Calculated properties

| formula | case | theory | remark | result |
|---|---|---|---|---|
| α-cristobalite SiO$_{2}$(101) surface with 4.9 single silanol groups per nm² | band of the symmetric Si-C stretch of CH3 bonded to Si (mixed with the Si-N stretch of N bonded to two C and Si; one mode per cell) at the reacting site after the step O-H* + SiMe2(NMe2)2 → O-SiMe2(NMe2)* + HNMe2, cell area 1.6 nm² | rev-vdW-DF2 | not checked against measurements; the product may have lower forms; less sure, as it couples to atoms that were held | infrared intensity (per cell, field normal to the surface) 1.4 km/mol |
| zinc monoxide (ZnO) | Pt incorporated on the Zn sublattice, charge +2, spin 1, about C3v symmetry, nucleus: Zn with 4 O at 1.94 to 2.02 Å, 3.36 Å from the atom with the most spin, mean of 6 alike | DD-PBE0 on HSE06 geometries | the ground state is unsure; the isotropic part lacks core polarization | isotropic ⁶⁷Zn hyperfine coupling a -1.13 MHz; axial ⁶⁷Zn hyperfine coupling b (A∥ = a + 2b) 0.64 MHz |